Simulation summary

Formula & Case & Functional & Remark & QCC C_Q for Zn-67 [MHz] \\
\hline
low-density a-InGaZnO4 (ρ = 5.53 g/cm³) & Zn atom (bonded to 4 O at 1.91 to 2.02 Å), quenched structure 8, no defects & r2SCAN with semicore states & such values missed their lab check; a learned potential made the glass & 21.9 \\